Crystal; Symmetry; Theory; Remark; Result; experimental value
CeRh3; Pm-3m; PBE; -; net spin moment 0.00 μ_B/atom; -
orthorhombic MnAs2; I2_12_12_1, no. 24; r2SCAN; -; "maximum local magnetic moment 4.24 μB; magnetization 0.00 T; ferromagnetic stabilization energy relative to the lowest competing magnetic order -85 meV per magnetic atom"; -
orthorhombic Ni5Nb2O10; Cmmm, no. 65; a study of an altermagnet's splitting in HSE06 (with r2SCAN+U's k-mesh correction); from a coarse k-mesh; HSE06 mean altermagnetic band splitting 0.017 eV; -
orthorhombic CsNiH2; Cmcm, no. 63; r2SCAN; -; "volumetric mass density 4.17 g cm⁻³; energy relative to the most stable decomposition products 44 meV atom⁻¹; cohesion energy 2.68 eV/atom; total density of states (TDOS) at E_F 0.19 per eV per atom"; -
4H-BaMnO3; -; r2SCAN; -; "volumetric mass density 6.31 g cm⁻³; energy relative to the most stable decomposition products 14 meV atom⁻¹; cohesion energy 5.36 eV/atom"; BaMnO3 (β, hexagonal, P63/mmc): density 6.07 g/cm³ (pycnometry)
CeCo2P2; I4/mmm; r2SCAN; -; "shear modulus 109 GPa; Young's modulus (Y) 258 GPa"; -
tetragonal SrPd2Cd2; I4/mmm, no. 139; r2SCAN+rVV10; -; "volumetric mass density 7.80 g cm⁻³; energy relative to the most stable decomposition products 46 meV atom⁻¹; cohesion energy 3.19 eV/atom; total density of states (TDOS) at E_F 0.32 per eV per atom"; -
tetragonal Mg2SiS4; I-42m, no. 121; r2SCAN+rVV10; -; formation energy from the elements -1.27 eV/atom; -
cubic K2Ba2Pt3; I2_13, no. 199; HSE06; -; calculated smallest direct gap 1.55 eV; -
rhombohedral Rb3W2I9; R3m, no. 160; r2SCAN+rVV10; -; formation energy from the elements -0.78 eV/atom; -
rhombohedral SnMoF6; R-3, no. 148; r2SCAN+U; the magnetic order is undecided; net spin moment 0.25 μ_B/atom; -
orthorhombic NaLiY2Te4; Imma, no. 74; r2SCAN; -; calculated energy gap 1.41 eV; -
rhombohedral RbTaF6; R-3, no. 148; HSE06; -; "calculated smallest direct gap 8.70 eV; volumetric mass density 4.40 g cm⁻³; energy relative to the most stable decomposition products -60 meV atom⁻¹"; -
HoAu3; C2/m; PBE; 4f moments left out; net spin moment 0.00 μ_B/atom; -
defect chalcopyrite CdAl2S4; I-4; PBE; -; formation energy from the elements -0.98 eV/atom; -
trigonal Li2MnTe2; P-3m1, no. 164; r2SCAN+rVV10; -; "maximum local magnetic moment 4.56 μB; magnetization 0.00 T; ferromagnetic stabilization energy relative to the lowest competing magnetic order -4.2 meV per magnetic atom"; -
NaNO2; Pmmn; r2SCAN; -; "volumetric mass density 2.16 g cm⁻³; energy relative to the most stable decomposition products 39 meV atom⁻¹; cohesion energy 3.81 eV/atom"; NaNO2 (Imm2): density 2.144 g/cm³ (293 K)
LiNbO3-type FeScO3; R3c; r2SCAN+U; -; compression modulus 195 GPa; -
orthorhombic MoReN2F4; Imm2, no. 44; r2SCAN+U; -; mean atomic volume 15.8 Å³/atom; -
Lu3O4I; P4/mmm; PBE; -; "volumetric mass density 8.48 g cm⁻³; energy relative to the most stable decomposition products 160 meV atom⁻¹; cohesion energy 6.31 eV/atom"; -
orthorhombic LiBO2; Pmc2_1, no. 26; r2SCAN+rVV10; -; net spin moment 0.00 μ_B/atom; -
trigonal ordered Hf0.5Zr0.5Al2; P-3m1, no. 164; r2SCAN; -; "volumetric mass density 6.03 g cm⁻³; energy relative to the most stable decomposition products 1 meV atom⁻¹; cohesion energy 4.96 eV/atom; total density of states (TDOS) at E_F 0.30 per eV per atom"; -
monoclinic Na2Ni2O4I; C2/m, no. 12; r2SCAN; the magnetic order is undecided; net spin moment 0.11 μ_B/atom; -
tetragonal Sc2ZnGa; P4/mmm, no. 123; r2SCAN; -; "volumetric mass density 5.05 g cm⁻³; energy relative to the most stable decomposition products 14 meV atom⁻¹; cohesion energy 3.64 eV/atom; total density of states (TDOS) at E_F 0.62 per eV per atom"; -